Calculated properties

Formula; Symmetry; Case; Functional; Remark; Result
β-gallium oxide; -; Sn_Ga center, octahedral Ga site, +1 charge state, free-carrier scattering neglected, defect concentration 1×10²⁰ cm⁻³; HSE06 (partly with r2SCAN force constants) + T-matrix and Boltzmann transport; "the same calculation in r2SCAN missed its lab check on dopants that give free carriers; the longest shear waves are probably too slow"; average inverse relaxation time for phonon-defect scattering at 1 THz (mass term only) 0.042 ns⁻¹
3C-silicon carbide; -; O_C center, 1E20 defects/cc, defect charge +2, free-carrier scattering off; HSE06 (partly with r2SCAN force constants) + T-matrix and Boltzmann transport; the same calculation in r2SCAN missed its lab check on dopants that give free carriers; "average inverse relaxation time for phonon-defect scattering at 2 THz (mass term only) 0.0013 ns⁻¹; average inverse relaxation time for phonon-defect scattering at 3 THz (mass term only) 0.0070 ns⁻¹; average inverse relaxation time for phonon-defect scattering at 4 THz (mass term only) 0.024 ns⁻¹; average inverse relaxation time for phonon-defect scattering at 6 THz (mass term only) 0.15 ns⁻¹; average inverse relaxation time for phonon-defect scattering at 8 THz (mass term only) 0.69 ns⁻¹; average inverse relaxation time for phonon-defect scattering at 12 THz (mass term only) 0.90 ns⁻¹"
zinc-blende aluminum phosphide; F-43m; Cl_P center, 1E20 defects/cc, defect charge +2, free-carrier scattering off; r2SCAN + T-matrix and Boltzmann transport; this method missed its lab check on dopants that give free carriers; "average inverse relaxation time for phonon-defect scattering at 1 THz (mass term only) 0.00092 ns⁻¹; average inverse relaxation time for phonon-defect scattering at 1.5 THz (mass term only) 0.0052 ns⁻¹; average inverse relaxation time for phonon-defect scattering at 2 THz (mass term only) 0.019 ns⁻¹; average inverse relaxation time for phonon-defect scattering at 3 THz (mass term only) 0.16 ns⁻¹; average inverse relaxation time for phonon-defect scattering at 4 THz (mass term only) 0.82 ns⁻¹; average inverse relaxation time for phonon-defect scattering at 6 THz (mass term only) 0.89 ns⁻¹"
silicon; -; H_Si center, 1E20 defects/cm3 of charge +1, H shifted off its lattice site (interstitial-like, adjacent vacancy), phonon scattering by carriers not included; PBEsol (partly with r2SCAN force constants) + T-matrix and Boltzmann transport; "the same calculation in r2SCAN missed its lab check on dopants that give free carriers; from a small supercell, whose images affect the defect strongly; rough, as an atom is too loosely held to be harmonic; sensitive to a small gap between the defect's levels"; "average inverse relaxation time for phonon-defect scattering at 1 THz (mass term only) 0.029 ns⁻¹; average inverse relaxation time for phonon-defect scattering at 1.5 THz (mass term only) 0.15 ns⁻¹; average inverse relaxation time for phonon-defect scattering at 2 THz (mass term only) 0.48 ns⁻¹; average inverse relaxation time for phonon-defect scattering at 3 THz (mass term only) 3.9 ns⁻¹; average inverse relaxation time for phonon-defect scattering at 4 THz (mass term only) 17 ns⁻¹; average inverse relaxation time for phonon-defect scattering at 6 THz (mass term only) 74 ns⁻¹"
zinc-blende GaAs; F-43m; C on As's site, charge -1, no free-carrier scattering, 1e20 defects/cm³; PBEsol (partly with r2SCAN force constants) + T-matrix and Boltzmann transport; the same calculation in r2SCAN missed its lab check on dopants that give free carriers; "average inverse relaxation time for phonon-defect scattering at 0.5 THz (mass term only) 0.011 ns⁻¹; average inverse relaxation time for phonon-defect scattering at 1 THz (mass term only) 0.18 ns⁻¹; average inverse relaxation time for phonon-defect scattering at 1.5 THz (mass term only) 1.2 ns⁻¹; average inverse relaxation time for phonon-defect scattering at 2 THz (mass term only) 6.0 ns⁻¹; average inverse relaxation time for phonon-defect scattering at 3 THz (mass term only) 26 ns⁻¹; average inverse relaxation time for phonon-defect scattering at 4 THz (mass term only) 7.5 ns⁻¹"
aluminum nitride; -; Zr_Al center, 1E20 defects/cc, defect charge +1, free-carrier scattering off; r2SCAN + T-matrix and Boltzmann transport; this method missed its lab check on dopants that give free carriers; "average inverse relaxation time for phonon-defect scattering at 2 THz (mass term only) 0.81 ns⁻¹; average inverse relaxation time for phonon-defect scattering at 3 THz (mass term only) 6.0 ns⁻¹; average inverse relaxation time for phonon-defect scattering at 4 THz (mass term only) 38 ns⁻¹; average inverse relaxation time for phonon-defect scattering at 6 THz (mass term only) 200 ns⁻¹; average inverse relaxation time for phonon-defect scattering at 8 THz (mass term only) 60 ns⁻¹; average inverse relaxation time for phonon-defect scattering at 12 THz (mass term only) 63 ns⁻¹"
cubic diamond (carbon); -; Ir_C center, 1E20 defects/cc, defect charge +1, free-carrier scattering off; PBEsol (partly with r2SCAN force constants) + T-matrix and Boltzmann transport; "the same calculation in r2SCAN missed its lab check on dopants that give free carriers; from a small supercell, whose images affect the defect strongly"; "average inverse relaxation time for phonon-defect scattering at 4 THz (mass term only) 35 ns⁻¹; average inverse relaxation time for phonon-defect scattering at 6 THz (mass term only) 1500 ns⁻¹; average inverse relaxation time for phonon-defect scattering at 8 THz (mass term only) 190 ns⁻¹; average inverse relaxation time for phonon-defect scattering at 12 THz (mass term only) 70 ns⁻¹; average inverse relaxation time for phonon-defect scattering at 16 THz (mass term only) 54 ns⁻¹; average inverse relaxation time for phonon-defect scattering at 24 THz (mass term only) 80 ns⁻¹"
alpha-alumina; -; Sr_Al center, charge state -1, off-center Sr, free-carrier scattering neglected, defect concentration 1×10²⁰ cm⁻³; PBEsol (partly with r2SCAN force constants) + T-matrix and Boltzmann transport; the same calculation in r2SCAN missed its lab check on dopants that give free carriers; "average inverse relaxation time for phonon-defect scattering at 2 THz (mass term only) 0.51 ns⁻¹; average inverse relaxation time for phonon-defect scattering at 3 THz (mass term only) 3.8 ns⁻¹; average inverse relaxation time for phonon-defect scattering at 4 THz (mass term only) 24 ns⁻¹; average inverse relaxation time for phonon-defect scattering at 6 THz (mass term only) 170 ns⁻¹; average inverse relaxation time for phonon-defect scattering at 8 THz (mass term only) 76 ns⁻¹; average inverse relaxation time for phonon-defect scattering at 12 THz (mass term only) 37 ns⁻¹"
aluminum antimonide; -; Ge_Sb center, 1E20 defects/cc, defect charge -1, free-carrier scattering off; PBEsol (partly with r2SCAN force constants) + T-matrix and Boltzmann transport; the same calculation in r2SCAN missed its lab check on dopants that give free carriers; "average inverse relaxation time for phonon-defect scattering at 0.5 THz (mass term only) 0.013 ns⁻¹; average inverse relaxation time for phonon-defect scattering at 1 THz (mass term only) 0.26 ns⁻¹; average inverse relaxation time for phonon-defect scattering at 1.5 THz (mass term only) 2.9 ns⁻¹; average inverse relaxation time for phonon-defect scattering at 2 THz (mass term only) 15 ns⁻¹; average inverse relaxation time for phonon-defect scattering at 3 THz (mass term only) 31 ns⁻¹"
bixbyite indium oxide; -; Co_In center, In site with S6 symmetry, neutral charge state, defect concentration 1 × 10²⁰ cm⁻³; r2SCAN + T-matrix and Boltzmann transport; this method missed its lab check; "average inverse relaxation time for phonon-defect scattering at 0.5 THz (mass term only) 0.0037 ns⁻¹; average inverse relaxation time for phonon-defect scattering at 1 THz (mass term only) 0.056 ns⁻¹; average inverse relaxation time for phonon-defect scattering at 1.5 THz (mass term only) 0.29 ns⁻¹; average inverse relaxation time for phonon-defect scattering at 2 THz (mass term only) 0.97 ns⁻¹; average inverse relaxation time for phonon-defect scattering at 3 THz (mass term only) 9.7 ns⁻¹; average inverse relaxation time for phonon-defect scattering at 4 THz (mass term only) 22 ns⁻¹"
aluminum arsenide; -; W_Al center, 1 × 10^20 defects per cm^3, each with charge +1 and 2 unpaired electrons, no phonon scattering by free carriers; HSE06 (partly with r2SCAN force constants) + T-matrix and Boltzmann transport; "the same calculation in r2SCAN missed its lab check on dopants that give free carriers; leaves out scattering by the defect's spin or reorientation"; "average inverse relaxation time for phonon-defect scattering at 0.5 THz (mass term only) 0.076 ns⁻¹; average inverse relaxation time for phonon-defect scattering at 1 THz (mass term only) 2.0 ns⁻¹; average inverse relaxation time for phonon-defect scattering at 1.5 THz (mass term only) 30 ns⁻¹; average inverse relaxation time for phonon-defect scattering at 2 THz (mass term only) 200 ns⁻¹; average inverse relaxation time for phonon-defect scattering at 3 THz (mass term only) 45 ns⁻¹; average inverse relaxation time for phonon-defect scattering at 4 THz (mass term only) 42 ns⁻¹"
zinc-blende GeSi; -; In_Ge center, modeled as ordered, q = -1 defects at 1E20/cm³, no phonon scattering by electrons or holes; HSE06 (partly with r2SCAN force constants) + T-matrix and Boltzmann transport; "the same calculation in r2SCAN missed its lab check on dopants that give free carriers; the real, disordered material conducts heat much less well"; "average inverse relaxation time for phonon-defect scattering at 0.5 THz (mass term only) 0.0033 ns⁻¹; average inverse relaxation time for phonon-defect scattering at 1 THz (mass term only) 0.060 ns⁻¹; average inverse relaxation time for phonon-defect scattering at 1.5 THz (mass term only) 0.41 ns⁻¹; average inverse relaxation time for phonon-defect scattering at 2 THz (mass term only) 2.4 ns⁻¹; average inverse relaxation time for phonon-defect scattering at 3 THz (mass term only) 28 ns⁻¹; average inverse relaxation time for phonon-defect scattering at 4 THz (mass term only) 16 ns⁻¹"
cubic boron phosphide; -; Sb_B center, 1E20 defects/cc, defect charge +2, free-carrier scattering off; HSE06 (partly with r2SCAN force constants) + T-matrix and Boltzmann transport; "the same calculation in r2SCAN missed its lab check on dopants that give free carriers; from a small supercell, whose images affect the defect strongly"; "average inverse relaxation time for phonon-defect scattering at 1.5 THz (mass term only) 0.53 ns⁻¹; average inverse relaxation time for phonon-defect scattering at 2 THz (mass term only) 2.0 ns⁻¹; average inverse relaxation time for phonon-defect scattering at 3 THz (mass term only) 21 ns⁻¹; average inverse relaxation time for phonon-defect scattering at 4 THz (mass term only) 290 ns⁻¹; average inverse relaxation time for phonon-defect scattering at 6 THz (mass term only) 120 ns⁻¹; average inverse relaxation time for phonon-defect scattering at 8 THz (mass term only) 76 ns⁻¹"
boron nitride; F-43m; Ru_B center, 1E20 defects/cc, defect charge +1, free-carrier scattering off; r2SCAN + T-matrix and Boltzmann transport; this method missed its lab check on dopants that give free carriers; "average inverse relaxation time for phonon-defect scattering at 3 THz (mass term only) 1.7 ns⁻¹; average inverse relaxation time for phonon-defect scattering at 4 THz (mass term only) 7.8 ns⁻¹; average inverse relaxation time for phonon-defect scattering at 6 THz (mass term only) 210 ns⁻¹; average inverse relaxation time for phonon-defect scattering at 8 THz (mass term only) 450 ns⁻¹; average inverse relaxation time for phonon-defect scattering at 12 THz (mass term only) 74 ns⁻¹; average inverse relaxation time for phonon-defect scattering at 16 THz (mass term only) 59 ns⁻¹"
β-silicon nitride; -; C_N center, N site at Wyckoff 2c (C3 axis), q = 0, 1 unpaired e⁻, 1×10²⁰ defects/cm³; PBEsol (partly with r2SCAN force constants) + T-matrix and Boltzmann transport; "the same calculation in r2SCAN missed its lab check; leaves out scattering by the defect's spin or reorientation; this method makes the pure crystal's conductivity far too high"; "average inverse relaxation time for phonon-defect scattering at 2 THz (mass term only) 0.00077 ns⁻¹; average inverse relaxation time for phonon-defect scattering at 3 THz (mass term only) 0.0047 ns⁻¹; average inverse relaxation time for phonon-defect scattering at 4 THz (mass term only) 0.0097 ns⁻¹; average inverse relaxation time for phonon-defect scattering at 6 THz (mass term only) 0.071 ns⁻¹; average inverse relaxation time for phonon-defect scattering at 8 THz (mass term only) 0.39 ns⁻¹; average inverse relaxation time for phonon-defect scattering at 12 THz (mass term only) 3.9 ns⁻¹"
cubic BAs; F-43m; C on As's site, charge -1, no free-carrier scattering, 1e20 defects/cm³; PBEsol (partly with r2SCAN force constants) + T-matrix and Boltzmann transport; "the same calculation in r2SCAN missed its lab check on dopants that give free carriers; from a small supercell, whose images affect the defect strongly"; "average inverse relaxation time for phonon-defect scattering at 1.5 THz (mass term only) 0.16 ns⁻¹; average inverse relaxation time for phonon-defect scattering at 2 THz (mass term only) 0.49 ns⁻¹; average inverse relaxation time for phonon-defect scattering at 3 THz (mass term only) 2.4 ns⁻¹; average inverse relaxation time for phonon-defect scattering at 4 THz (mass term only) 8.9 ns⁻¹; average inverse relaxation time for phonon-defect scattering at 6 THz (mass term only) 48 ns⁻¹; average inverse relaxation time for phonon-defect scattering at 8 THz (mass term only) 53 ns⁻¹"
indium gallium zinc oxide; R3m; Co_Ga center, ordered host lattice, charge-neutral defect with 2 unpaired electron spins, N_defect = 1 x 10^20 cm^-3; HSE06 (partly with r2SCAN force constants) + T-matrix and Boltzmann transport; "the same calculation in r2SCAN missed its lab check; leaves out scattering by the defect's spin or reorientation; the real, disordered material conducts heat much less well"; "average inverse relaxation time for phonon-defect scattering at 0.5 THz (mass term only) 0.00013 ns⁻¹; average inverse relaxation time for phonon-defect scattering at 1 THz (mass term only) 0.0020 ns⁻¹; average inverse relaxation time for phonon-defect scattering at 1.5 THz (mass term only) 0.010 ns⁻¹; average inverse relaxation time for phonon-defect scattering at 2 THz (mass term only) 0.031 ns⁻¹; average inverse relaxation time for phonon-defect scattering at 3 THz (mass term only) 0.051 ns⁻¹; average inverse relaxation time for phonon-defect scattering at 4 THz (mass term only) 0.37 ns⁻¹"
gallium nitride; -; Hg_Ga center, 1E20 defects/cc, defect charge -1, free-carrier scattering off; PBEsol (partly with r2SCAN force constants) + T-matrix and Boltzmann transport; "the same calculation in r2SCAN missed its lab check on dopants that give free carriers; from a small supercell, whose images affect the defect strongly"; "average inverse relaxation time for phonon-defect scattering at 1 THz (mass term only) 0.20 ns⁻¹; average inverse relaxation time for phonon-defect scattering at 1.5 THz (mass term only) 1.3 ns⁻¹; average inverse relaxation time for phonon-defect scattering at 2 THz (mass term only) 6.4 ns⁻¹; average inverse relaxation time for phonon-defect scattering at 3 THz (mass term only) 140 ns⁻¹; average inverse relaxation time for phonon-defect scattering at 4 THz (mass term only) 58 ns⁻¹; average inverse relaxation time for phonon-defect scattering at 6 THz (mass term only) 32 ns⁻¹"
indium phosphide; -; Mo_In center, 1 × 10^20 defects per cm^3, each with charge +1 and 2 unpaired electrons, no phonon scattering by free carriers; r2SCAN + T-matrix and Boltzmann transport; "this method missed its lab check on dopants that give free carriers; leaves out scattering by the defect's spin or reorientation"; "average inverse relaxation time for phonon-defect scattering at 0.5 THz (mass term only) 0.0014 ns⁻¹; average inverse relaxation time for phonon-defect scattering at 1 THz (mass term only) 0.031 ns⁻¹; average inverse relaxation time for phonon-defect scattering at 1.5 THz (mass term only) 0.32 ns⁻¹; average inverse relaxation time for phonon-defect scattering at 2 THz (mass term only) 2.7 ns⁻¹; average inverse relaxation time for phonon-defect scattering at 3 THz (mass term only) 5.8 ns⁻¹"
zinc oxide; -; Au_Zn center, charge state -1, off-center Au, free-carrier scattering neglected, defect concentration 1×10²⁰ cm⁻³; PBEsol (partly with r2SCAN force constants) + T-matrix and Boltzmann transport; the same calculation in r2SCAN missed its lab check on dopants that give free carriers; "average inverse relaxation time for phonon-defect scattering at 1.5 THz (mass term only) 12 ns⁻¹; average inverse relaxation time for phonon-defect scattering at 2 THz (mass term only) 97 ns⁻¹; average inverse relaxation time for phonon-defect scattering at 3 THz (mass term only) 28 ns⁻¹; average inverse relaxation time for phonon-defect scattering at 4 THz (mass term only) 23 ns⁻¹"
zinc-blende GaSb; F-43m; Ge on Ga's site, charge +1, no free-carrier scattering, 1e20 defects/cm³; PBEsol (partly with r2SCAN force constants) + T-matrix and Boltzmann transport; "the same calculation in r2SCAN missed its lab check on dopants that give free carriers; the change in the bonds probably reaches beyond the atoms calculated; the host's gap nearly or wholly closes in this functional"; "average inverse relaxation time for phonon-defect scattering at 0.5 THz (mass term only) 4.1e-05 ns⁻¹; average inverse relaxation time for phonon-defect scattering at 1 THz (mass term only) 0.0012 ns⁻¹; average inverse relaxation time for phonon-defect scattering at 1.5 THz (mass term only) 0.027 ns⁻¹; average inverse relaxation time for phonon-defect scattering at 2 THz (mass term only) 0.031 ns⁻¹; average inverse relaxation time for phonon-defect scattering at 3 THz (mass term only) 0.0049 ns⁻¹"
wurtzite BeO; P63mc; Zn on Be's site, neutral, 1e20 defects/cm³; r2SCAN + T-matrix and Boltzmann transport; this method missed its lab check; "average inverse relaxation time for phonon-defect scattering at 3 THz (mass term only) 3.2 ns⁻¹; average inverse relaxation time for phonon-defect scattering at 4 THz (mass term only) 17 ns⁻¹; average inverse relaxation time for phonon-defect scattering at 6 THz (mass term only) 360 ns⁻¹; average inverse relaxation time for phonon-defect scattering at 8 THz (mass term only) 110 ns⁻¹; average inverse relaxation time for phonon-defect scattering at 12 THz (mass term only) 52 ns⁻¹; average inverse relaxation time for phonon-defect scattering at 16 THz (mass term only) 65 ns⁻¹"
indium nitride; -; Al_In center, defect conc. 1E20/cm³, charge 0; HSE06 (partly with r2SCAN force constants) + T-matrix and Boltzmann transport; the same calculation in r2SCAN missed its lab check; "average inverse relaxation time for phonon-defect scattering at 0.5 THz (mass term only) 0.010 ns⁻¹; average inverse relaxation time for phonon-defect scattering at 1 THz (mass term only) 0.15 ns⁻¹; average inverse relaxation time for phonon-defect scattering at 1.5 THz (mass term only) 0.72 ns⁻¹; average inverse relaxation time for phonon-defect scattering at 2 THz (mass term only) 2.1 ns⁻¹; average inverse relaxation time for phonon-defect scattering at 3 THz (mass term only) 16 ns⁻¹; average inverse relaxation time for phonon-defect scattering at 4 THz (mass term only) 43 ns⁻¹"
magnesium oxide; -; Y_Mg center, 1E20 defects/cc, defect charge +1, free-carrier scattering off; HSE06 (partly with r2SCAN force constants) + T-matrix and Boltzmann transport; the same calculation in r2SCAN missed its lab check on dopants that give free carriers; "average inverse relaxation time for phonon-defect scattering at 2 THz (mass term only) 0.90 ns⁻¹; average inverse relaxation time for phonon-defect scattering at 3 THz (mass term only) 8.2 ns⁻¹; average inverse relaxation time for phonon-defect scattering at 4 THz (mass term only) 79 ns⁻¹; average inverse relaxation time for phonon-defect scattering at 6 THz (mass term only) 110 ns⁻¹; average inverse relaxation time for phonon-defect scattering at 8 THz (mass term only) 31 ns⁻¹; average inverse relaxation time for phonon-defect scattering at 12 THz (mass term only) 20 ns⁻¹"